DFT results

| compound | functional | remark | result |
|---|---|---|---|
| LuIr2(100) covered by LaGa2(0001) | r2SCAN+rVV10 | - | ideal work of separation (W_sep) 3.06 J/m2; minimum interfacial distance 2.42 angstrom; contact potential difference Φ(LaGa2) − Φ(LuIr2) -0.623 eV |
| Cmc21 ZrGeTe4(010) on Fm-3m CaF2(110) | r2SCAN+rVV10 | - | ideal work of separation (W_sep) 0.223 J/m2; minimum interfacial distance 3.26 angstrom; interfacial dipole energy 0.329 eV |
| CaCd2Sb2(01-11) covered by Cu(111), coincidence cell 4 | r2SCAN+rVV10 | this method failed a lab check: work of separation | ideal work of separation (W_sep) 1.49 J/m2 |
| LaCuO2(01-12) covered by CaSe(100) | r2SCAN+rVV10 | - | ideal work of separation (W_sep) 0.728 J/m2; minimum interfacial distance 2.29 angstrom; interfacial dipole energy 0.612 eV |
| Pnma Sb2Se3(101) on I-42d CuInS2(110), fit 2 | r2SCAN+rVV10 | - | ideal work of separation (W_sep) 0.309 J/m2; minimum interfacial distance 2.54 angstrom; interfacial dipole energy -0.511 eV |
| Fm-3m RbI(100) on R-3 BaSnF6(10-10) | r2SCAN+rVV10 | - | ideal work of separation (W_sep) 0.246 J/m2; minimum interfacial distance 2.63 angstrom; interfacial dipole energy -0.0606 eV |
| P4/nmm BiOI(001) on I-42d CuInSe2(110) | r2SCAN+rVV10 | - | ideal work of separation (W_sep) 0.234 J/m2; minimum interfacial distance 3.62 angstrom; interfacial dipole energy -0.190 eV |
| CdSiAs2(101) covered by NdSe(100) | r2SCAN+rVV10 | this method failed a lab check: work of separation | ideal work of separation (W_sep) 0.932 J/m2 |
| cubic CuI(111)A covered by CuPN2(100), coincidence cell 3 | r2SCAN+rVV10 | - | ideal work of separation (W_sep) 0.800 J/m2; minimum interfacial distance 1.90 angstrom; interfacial dipole energy 0.740 eV |
| I41/amd Sn(100) on Fd-3m NdPt2(100) | r2SCAN+rVV10 | - | ideal work of separation (W_sep) 2.24 J/m2; minimum interfacial distance 2.65 angstrom; contact potential difference Φ(Sn) − Φ(NdPt2) -0.242 eV |
| Fdd2 Sr3P4(100) on I-43d Bi4Si3O12(110) | r2SCAN+rVV10 | - | ideal work of separation (W_sep) 1.36 J/m2; minimum interfacial distance 2.36 angstrom; interfacial dipole energy 0.517 eV |
| BaBr2(001) covered by TiN(100), coincidence cell 2 | r2SCAN+rVV10 | this method failed a lab check: work of separation | ideal work of separation (W_sep) 0.437 J/m2 |
| CdO(100) covered by cubic GaN(110) | r2SCAN+rVV10 | - | ideal work of separation (W_sep) 1.12 J/m2; minimum interfacial distance 2.01 angstrom; interfacial dipole energy 1.31 eV |
| AlAs(110) covered by Ca4As2O(103) | r2SCAN+rVV10 | - | ideal work of separation (W_sep) 1.10 J/m2; minimum interfacial distance 2.33 angstrom; interfacial dipole energy -0.301 eV |
| SrCaSn(001) covered by cubic ZnS(100), coincidence cell 2 | r2SCAN+rVV10 | - | ideal work of separation (W_sep) 1.36 J/m2; minimum interfacial distance 2.52 angstrom; interfacial dipole energy 1.59 eV |
| Im-3m Na(100) on P6/mmm YCo5(0001) | r2SCAN+rVV10 | - | ideal work of separation (W_sep) 1.51 J/m2; minimum interfacial distance 2.79 angstrom; contact potential difference Φ(Na) − Φ(YCo5) -1.76 eV |